DFT results

r²SCAN+rVV10 predicts that the reaction W(CO)6 → W(CO)5* + CO* at a full inhibitor layer of butanethiol (bound by BuSH → C4H9S* + ½ H2; 5.6 per nm²), less one molecule per cell, on clean TiN(100) (1.78 nm² periodic slab model) (remark: an unconfirmed saddle; the reference layer relaxed to a lower form) has a Bader charge of the reacting Ti atom at the transition state of 1.90 e, a Bader charge of the reacting W atom at the transition state of 1.68 e and a Bader charge of the reacting C atom at the transition state of 0.95 e.

r²SCAN+rVV10 predicts that the reaction MoCp2H2 → C10H11Mo* + H* (by C-H scission, with further changes of bonds; MoCp2H2 = bis(cyclopentadienyl)dihydridomolybdenum) on bare C54-TiSi2(001) (1.57 nm² cell) (remark: the slab has a lower form) has a Bader charge of the reacting Ti atom at the transition state of 1.42 e, a Bader charge of the reacting C atom at the transition state of -0.48 e and a Bader charge of the reacting H atom at the transition state of -0.21 e.